First-principles data

We ran r2SCAN+rVV10 on a vacuum-separated Hf0.5Zr0.5O2 (100) slab containing 6 cation layers and constructed from the monoclinic structure (space group P21/c) (alternating Hf and Zr planes, 3 H2O adsorbed per 27 Å² cell on each surface) (remark: not checked against measurements) and found that its surface stress along the cell's 5.21 Å edge (positive if tensile) is -0.79 N/m, its surface stress perpendicular to the cell's 5.21 Å edge (positive if tensile) is 0.77 N/m and its magnitude of the shear surface stress along the cell's 5.21 Å edge is 0.54 N/m.